Simulation summary

Ba2SrMoO6 (P21/c) / DFT (r2SCAN) / ΔE_f: -2.87 eV per atom
Mn2Ge3O8 (C2/m) / r²SCAN+U / elastic shear modulus: 57 GPa / elastic modulus: 153 GPa
zinc-blende ZnPo / hybrid DFT (HSE06) (remark: without spin-orbit coupling) / calculated E_gap: 0.42 eV
chalcopyrite-type CuPN2 / TASK / calculated TASK lowest direct band gap minus fundamental band gap: 0.23 eV
Ta5N6 (P63/mcm) / DFT (r2SCAN) / ΔE_f: -1.31 eV per atom
Hf5C4N (C2/m) / DFT (r2SCAN) / magnetic moment: 0.00 Bohr magnetons per atom
Zr2NbSi2 (P4/mbm) / DFT (r2SCAN) / compression modulus: 159 GPa
α-MnMoO4 (C2/m) / r²SCAN+U / magnetic moment: 0.00 Bohr magnetons per atom
ScNi4In(311) slab (F-43m), without spin polarization / r²SCAN+rVV10 / surface formation energy: 2.20 J m-2
double perovskite Ba2NiMoO6 / Meep, on r²SCAN+U with the gap of HSE06 / wire-grid polarisation extinction ratio for 248 nm light: 44.6 dB / wire-grid polarizer transmittance at 248 nm: 35 %
Fe4Ni5 (I4/mmm) / DFT (r2SCAN) / mass per unit volume: 8.54 g/cc / decomposition energy ΔE_d (compound minus competing phases): 30 meV atom⁻¹ / cohesive energy (E_coh): 4.73 eV per atom / DOS at the Fermi level: 0.98 per eV per atom
L21 Ni2TaAl / Meep, on r²SCAN / wire-grid polarisation extinction ratio for 365 nm light: 61.8 dB / wire-grid polarizer transmittance at 365 nm: 58 %